DFT (r2SCAN) predicts that Ni2Mg5CaO8 (I4/mmm, #139) has an energy of formation of -2.51 eV per atom.